| formula | case | theory | remark | excess energy of Cu on a substitutional site over the most favorable Cu configuration there [eV] | energy difference between the substitutional Cu–vacancy pair on Rh sites and the most stable state of Cu there [eV] |
|---|---|---|---|---|---|
| diffusion of Cu in the plane of the coincidence interface of Rh(111) with Si-terminated 3C-SiC(111) | commensurate 4:3 interface supercell, rotated 30°, SiC strained 0.7%/0.7% | PBEsol | the same calculation in r2SCAN missed its lab check; an idealized interface | 0.00 | 1.71 |